[transition-state theory on r²SCAN+rVV10] (-111) facet of monoclinic HfO2 bearing 2.3 terminal and 2.3 bridging hydroxyl (OH) groups per square nanometer, reaction O-H* + HfCl4 → O-HfCl3* + HCl at a full inhibitor layer of (dimethylamino)trimethylsilane (bound by SiMe3(NMe2) + H* → SiC3H9* + C2H7N; 3.1 per nm²), 1.31 nm² surface unit cell, gas-phase pressure of 10 Pa (remark: not checked against measurements; a higher saddle may lie on the way; an unconfirmed saddle; other bonds change too; with estimated vibrations): log10 of the site-normalized net reaction rate in s⁻¹ at 150 °C, with competing channels neglected = -31.7, log10 of the site-normalized net reaction rate in s⁻¹ at 250 °C, with competing channels neglected = -25.9, log10 of the site-normalized net reaction rate in s⁻¹ at 350 °C, with competing channels neglected = -22.0